DFT results

Q: What does HSE give for InZrCu4 [F-43m]?
A: The formation enthalpy is -0.14 eV atom⁻¹.

Task: estimate the GGA-PBEsol result for Ga4B2N4AsP [Cm].
Answer: formation enthalpy -0.40 eV atom⁻¹